{"formula": "MgZrSnO4", "sg": "No. 14", "xc": "r2SCAN+rVV10", "net magnetization [μB/atom]": 0.00}
{"formula": "RuV2O7", "sg": "No. 74", "xc": "r2SCAN+rVV10", "net magnetization [μB/atom]": 0.00}
{"formula": "HgCd3S4", "sg": "P-43m", "xc": "r2SCAN+rVV10", "net magnetization [μB/atom]": 0.00}
{"formula": "Ti3Sb2S8", "sg": "No. 166", "xc": "HSE06+D3", "remark": "the magnetic order is undecided", "net magnetization [μB/atom]": 0.15}